Calculated properties

O vacancy near the interface of orthorhombic HfO2(100) on amorphous Al2O3, 0.1 Å into the amorphous Al2O3 from interface 2, at a site bonded to 2 Al + 2 Hf, Fermi level at the VBM of orthorhombic HfO2, against O2 molecules by r2SCAN (remark: one site in one model; not checked against measurements) => defect formation energy in charge state +1 2.67 eV, defect formation energy in charge state 0 6.06 eV, defect formation energy in charge state -1 10.56 eV, defect formation energy in charge state -2 15.26 eV
interstitial Zn near the interface of amorphous HfO2 on amorphous InGaZn4O7, 0.5 Å into the amorphous HfO2 from interface 2, bonded to 5 O at charge +2, Fermi level at the VBM of amorphous InGaZn4O7, against hcp Zn by r2SCAN (remark: one site in one model; not checked against measurements) => defect formation energy in charge state +2 -4.32 eV
CHOH adsorbed on the Mo(321) surface precovered with 5.4 × 10^14 I atoms/cm², simulation cell of 1.11 nm² in the surface plane by rev-vdW-DF2 (remark: this method missed its lab check on clean surfaces) => E_f [CH4(g)/H2O(g)/H2(g) reference] 1.75 eV, adsorption energy relative to that on the clean surface (positive = destabilized) 0.84 eV
aluminum substituting for indium near the interface of amorphous Al2O3 on amorphous In3GaZn2O8, 0.1 Å into the amorphous Al2O3 from interface 1, at a site bonded to 5 O, Fermi level at the VBM of amorphous In3GaZn2O8, against fcc Al and tetragonal In by HISS (remark: one site in one model; a hybrid's energy for a metal is a doubtful reference; not checked against measurements) => defect formation energy in charge state +2 -6.65 eV, defect formation energy in charge state +1 -4.83 eV, defect formation energy in charge state 0 -3.63 eV
AlH2(N(CH3)3) on the Al-termination of NiAl(100) by RPBE//rev-vdW-DF2 (remark: the same calculation in rev-vdW-DF2 missed its lab check) => E_f (vs. Al(s), CH4(g), NH3(g), H2(g)) 1.87 eV
O vacancy near the amorphous ZrO2/amorphous Al2O3 interface, 1.9 Å deep in a-Al2O3 from interface 1, bonded to 3 Al, for EF at the valence band edge of a-ZrO2 and O2 molecules as the reservoir by HISS (remark: one site in one model; not converged with the cell's size; a lower structure may be missing; not checked against measurements) => defect formation energy in charge state +2 -3.72 eV
cyclic adsorbate cyclo[C(O)CCHCHCCCH2CH2] on an Ir(100) slab by rev-vdW-DF2 (remark: this method missed its lab check) => E_f [H2O(g)/CH4(g)/H2(g) reference] 7.10 eV
TiBr adsorbed on the (131) surface of C54-phase TiSi2 with mixed Si/Ti termination (lattice parameters a < b < c) by optB88-vdW//rev-vdW-DF2 (remark: the same calculation in rev-vdW-DF2 missed its lab check) => formation energy (reference species: Ti(s), HBr(g), H2(g)) -2.52 eV
single O vacancy in the near-interface region of an amorphous SiO2/(-201)-oriented β-Ga2O3 structure, 1.7 Å into the β-Ga2O3 from interface 2, at a site bonded to 3 Ga, Fermi level at the VBM of β-Ga2O3, against O2 molecules by HISS (remark: one site in one model; includes a wider rearrangement of the stack; not checked against measurements) => defect formation energy in charge state +1 0.56 eV
interstitial C close to the interfaces between SiO2 and both polar basal faces of 4H-SiC (model 3), 0.6 Å into the amorphous SiO2 from interface 2, the C face, (000-1), of 4H-SiC against SiO2, bonded to 1 C + 1 O at charge +2, bonded to 1 C + 1 H + 2 Si at charge -2, Fermi level at the VBM of 4H-SiC, against graphite by HSE06 (remark: one site in one model; includes a wider rearrangement of the stack; the defect moves or rebonds away from this site; not converged with the cell's size; not checked against measurements) => defect formation energy in charge state +1 2.05 eV
Zr(CH3)Cp2Cl adsorbed on Al-terminated D023-ZrAl3(110) by rev-vdW-DF2 (remark: this method missed its lab check) => E_f (vs. Zr(s), CH4(g), HCl(g), H2(g)) 7.76 eV
AlI2 adsorbate on Al/Cu-terminated θ-phase CuAl2(101) by rev-vdW-DF2 (remark: this method missed its lab check) => formation energy (reference species: Al(s), HI(g), H2(g)) -3.02 eV